Calculated properties

crystal, symmetry, case, functional, result
Mo₃N₂, R-3m, -, mBEEF, electronic density of states near the Fermi level (within about 0.2 eV) 0.513 states/eV per atom
GaRh₂V, P4/mmm, "Ga_Rh (q = 0), supercell of 32 atoms", AM05, electronic density of states near the Fermi level (within about 0.4 eV) 0.650 states/eV per atom